First-principles data

At the DFT-r2SCAN level, monoclinic intermetallic Ba3Rh4In2 (C2/m, no. 12) shows a free-carrier plasma energy without interband screening of 2.54 eV, a smallest eigenvalue of the unscreened plasma frequency tensor of 1.71 eV, a ħω of the lowest plasmon of 9.78 eV, a percentage of solar radiation absorbed by an opaque slab of 46 %, a daylight transmission at 10 nm thickness of 30 % and a bandwidth of hyperbolic dispersion of 0.00 eV.
At the DFT-r2SCAN level, hexagonal intermetallic Mg3Ru2PdSn3 (P-62m, no. 189) shows an average Bader charge of Mg of 1.58 e, an average Bader charge of Ru of -1.19 e, an average Bader charge of Pd of -1.87 e and an average Bader charge of Sn of -0.16 e.
According to r2SCAN with spin–orbit coupling, monoclinic ZrTiIr2Sb2 (zirconium titanium iridium antimonide) (Pm, no. 6) has a spin splitting of the valence band of 0.00 meV and a spin splitting ΔCB of 0.00 meV.
According to DFT-r2SCAN, tetragonal LaPtGa2Si (lanthanum platinum gallium silicide) (I4mm, no. 107) has a free-carrier plasma energy without interband screening of 4.24 eV, a smallest eigenvalue of the unscreened plasma frequency tensor of 4.13 eV, a ħω of the lowest plasmon of 14.41 eV, a percentage of solar radiation absorbed by an opaque slab of 42 %, a daylight transmission at 10 nm thickness of 22 % and a bandwidth of hyperbolic dispersion of 0.00 eV.
According to DFT-r2SCAN, orthorhombic Ba7Sn3N2 (barium tin nitride) (Cmmm, no. 65) has an average Bader volume of Ba of 29.8 Å3, an average Bader volume of Sn of 53.3 Å3 and an average Bader volume of N of 19.7 Å3.
According to r2SCAN+rVV10, triclinic C17H14O3S (P-1, no. 2) has an E_above_hull of 199 meV atom⁻¹, a cohesive energy Ec of 5.16 eV per atom and a calculated density of 1.44 g/cm^3.
At the r2SCAN+rVV10 level, tetragonal C12H20S6 (I41/a, no. 88) shows a V/N of 10.3 Å^3/atom.
According to DFT-HSE06, triclinic YbVO3 (ytterbium vanadium oxide) (P-1, no. 2) has a computed electronic band gap of 1.42 eV.
According to r2SCAN+U+rVV10, monoclinic Ra2CuBr6 (radium copper bromide) (P21/c, no. 14) has an E_above_hull of 19 meV atom⁻¹, a calculated density of 5.55 g/cm^3 and an E_form (SOC) of -1.800 eV per atom.
At the DFT-r2SCAN level, monoclinic Ag3NbO4 (silver niobium oxide) (C2/c, no. 15) shows a band gap pressure coefficient of -54.3 meV/GPa, a computed hydrostatic deformation potential of the gap (dE_g/dlnV) of 2.69 eV, a computed slope of the minimum direct gap vs. ln(V/V0) of 1.47 eV and an inverse volume compressibility of 49.5 GPa.
According to DFT-r2SCAN, orthorhombic EuRuB4 (europium ruthenium boride) (Pbam, no. 55) has a shear elastic modulus of 179 GPa, a modulus of elasticity of 416 GPa, a transverse contraction ratio of 0.16, a calculated density of 7.85 g/cm^3, an inverse volume compressibility of 206 GPa and an A^U of 0.04.
According to DFT-r2SCAN, tetragonal ordered YSe0.8S0.2 (I4/mmm, no. 139) has an average Bader charge of Y of 1.68 e, an average Bader charge of Se of -1.65 e and an average Bader charge of S of -1.80 e.